1. tetragonal NbCu2NdBa2O8 (P4/mmm, no. 123): r2SCAN+U mean atomic volume 13.5 A^3/atom
2. monoclinic ScCaH5 (C2/c, no. 15): r²SCAN hole effective mass along a* 0.59 m_e, m_h* along b 0.87 m_e, effective mass of holes in the c direction 0.99 m_e
3. NaLiPaCl6 (P-31c): r2SCAN+rVV10 EFG tensor eigenvalue V_zz for Na 0.00 ×10²¹ V/m², EFG tensor eigenvalue V_zz for Li -0.016 ×10²¹ V/m², electric field gradient asymmetry η at the lithium nucleus 0.00, magnitude of e²qQ/h at the Li site 0.015 MHz, maximum lithium nuclear quadrupole resonance (NQR) frequency 0.008 MHz, EFG tensor eigenvalue V_zz for Cl -3.53 ×10²¹ V/m²
4. trigonal RbSbP2O8 (P-3, no. 147): r²SCAN r2SCAN gap without SOC 4.09 eV
5. orthorhombic MnO2H (Pnma, no. 62): r2SCAN+U magnitude of e²qQ/h at the H site 0.177 MHz, maximum hydrogen nuclear quadrupole resonance (NQR) frequency 0.134 MHz
6. hexagonal In4Sc5 (P63/mcm, no. 193): r²SCAN unscreened plasma frequency 1.89 eV, rms electron group velocity at E_F 2.20 ×10⁵ m/s, ρλ 33.6 ×10⁻¹⁶ Ω m², minimum plasma energy ħω_p 1.67 eV, ħω_p (max) 2.25 eV, resistivity scaling figure of merit ρλ for the best axis 23.8 ×10⁻¹⁶ Ω m²
7. rhombohedral NpIn2RbCl6 (R3, no. 146): r2SCAN+rVV10 minimum neptunium–chlorine bond distance d_min 2.72 Å, minimum indium–chlorine bond distance d_min 2.94 Å, minimum rubidium–chlorine bond distance d_min 3.16 Å
8. cubic TlPt4Ca (F-43m, no. 216): r²SCAN Ca-3d N(E_F) per eV per Ca atom 0.068, Pt-5d N(E_F) per eV per Pt atom 0.31, Tl-6s N(E_F) per eV per Tl atom 0.021, Tl-6p N(E_F) per eV per Tl atom 0.12
9. Y3Ir2Cu2Si4 (Immm): r²SCAN modulus of rigidity 85.1 GPa, elastic modulus (E) 212 GPa, lateral contraction ratio ν 0.24, crystallographic density D_x 7.64 g cm⁻³, bulk modulus 138 GPa, universal elastic anisotropy (A_U) 0.11
10. CsK2Np3S8 (Pc): r2SCAN+rVV10 average QTAIM atomic volume of Cs 40.0 Å3, average QTAIM atomic volume of K 23.2 Å3, average QTAIM atomic volume of Np 19.3 Å3, average QTAIM atomic volume of S 35.1 Å3
11. trigonal GaNi2 (P-3m1, no. 164): r²SCAN EFG tensor eigenvalue V_zz for Ga 3.65 ×10²¹ V/m², electric field gradient asymmetry η at the gallium nucleus 0.00, magnitude of e²qQ/h at the Ga site 15.1 MHz, maximum gallium nuclear quadrupole resonance (NQR) frequency 7.54 MHz
12. orthorhombic InSbS4 (Imma, no. 74): r²SCAN heat of formation -0.38 eV per atom